Formula & Space group & Case & Functional & Remark & Result \\
\hline
Ga2O3 in the amorphous state & - & O atom (bonded to 3 Ga; 3.22 Å from the defect) at an O vacancy holding one H (charge -1; as H on metal; the missing O was bonded to 3 Ga; nearest metals Ga at 1.6 Å, Ga at 1.6 Å, Ga at 2.1 Å, Ga at 3.3 Å and Ga at 3.4 Å) & DFT (r2SCAN) & not checked against measurements; a learned potential made the glass; metals trap two of the electrons, and in HSE06 such forms are almost never as stable as charge +1; without the cell's charged background, about 0.2 eV higher per unit of positive charge; with the core hole its sign may differ & O 1s binding energy shift in the initial-state approximation, relative to the O mean in the pristine film -0.14 eV; initial-state contribution to the O 1s binding energy shift, referenced to the same atom with no defect present -0.40 eV \\
Si & - & H–Fe defect pair (H_{i}–Fe_{i}), net spin 3 μB at charge +2 and 2 μB at charge +1, in a metastable form at charge +2 & DFT (r2SCAN) & one charge would lose its carrier to a band; this method missed its lab check & E(+1/+2) - E_VBM -0.34 eV; E_CBM - E(+1/+2) 1.12 eV \\
O vacancy that has trapped two H in amorphous In–Ga oxide of composition In:Ga = 1:5 & - & mean over sites & DD-PBE0 & a learned potential made the glass; not checked against measurements & minimum single-hop migration barrier of H among metal sites, q = 0 1.01 eV; lowest single-hop activation energy Ea for hydroxyl formation by one of two metal-bound H, the other staying on a metal (charge 0) 1.30 eV; lowest single-step Ea (2 M–H → H2, q = 0) 1.62 eV \\
aluminum nitride AlN & - & Al-site C, charge +1, no free-carrier scattering, 1e20 defects/cm³ & PBEsol (partly with r2SCAN force constants) + T-matrix and Boltzmann transport & the same calculation in r2SCAN missed its lab check on dopants that give free carriers & average defect scattering rate of 2 THz phonons from mass contrast alone 0.039 ns⁻¹; average defect scattering rate of 3 THz phonons from mass contrast alone 0.19 ns⁻¹; average defect scattering rate of 4 THz phonons from mass contrast alone 0.60 ns⁻¹; average defect scattering rate of 6 THz phonons from mass contrast alone 3.3 ns⁻¹; average defect scattering rate of 8 THz phonons from mass contrast alone 19 ns⁻¹; average defect scattering rate of 12 THz phonons from mass contrast alone 62 ns⁻¹ \\
monoclinic HfO2 & P21/c & Hf-site Ca, net spin 1 μB at charge -1 and 0 μB at charge -2 & DD-r2SCAN + one-dimensional multiphonon theory with HSE06 coupling & one charge is never the lowest (negative U); the host also self-traps holes; from an extrapolated curve; near or past the s-wave limit, so it only shows fast capture; such values missed their lab check badly, and real capture can be far faster & direct MPE hole capture cross section at 300 K (initial charge -2) 3.1e-12 cm² \\
Ir(MeCp)(cod) adsorbed on Ir(111) precovered with 1.2 (MeCp) per nm² & - & 1.61 nm² cell, cod: 1,5-cyclooctadiene & r2SCAN+rVV10//rev-vdW-DF2 & the same calculation in rev-vdW-DF2 missed its lab check on clean surfaces; it binds differently on the clean surface & coverage-induced change in adsorption energy from the clean surface (positive if weaker) 0.22 eV \\
gas-phase reaction Sc(Me-amd)Cp2 → Sc(Me-amd)Cp + Cp & - & Me-amd: N,N'-dimethylacetamidinate & ωB97M(2)//PBE0-D3(BJ) & not checked against measurements & ΔH_rxn at 298 K 418.4 kJ mol⁻¹ \\
gallium antimonide GaSb & - & Sb-site B, charge -2, no free-carrier scattering, 1e20 defects/cm³ & PBEsol (partly with r2SCAN force constants) + T-matrix and Boltzmann transport & the same calculation in r2SCAN missed its lab check on dopants that give free carriers; the defect's scattering is probably a little low; the host's gap nearly or wholly closes in this functional & average phonon-defect scattering rate at 0.5 THz due to force-constant changes only 0.023 ns⁻¹; average phonon-defect scattering rate at 1 THz due to force-constant changes only 0.73 ns⁻¹; average phonon-defect scattering rate at 1.5 THz due to force-constant changes only 26 ns⁻¹; average phonon-defect scattering rate at 2 THz due to force-constant changes only 50 ns⁻¹; average phonon-defect scattering rate at 3 THz due to force-constant changes only 4.8 ns⁻¹ \\